Calculated properties

According to HSE06-D3(BJ)//r2SCAN+rVV10, SiH4 adsorbed on dried a-SiO2 with strained, exposed Si sites and 1.4 free OH/nm² (1.45 nm² periodic slab model) (remark: not checked against measurements; one patch of a glass that a learned potential made; the slab has a lower form) has an E_ads of the molecule (negative = bound) of -0.40 eV.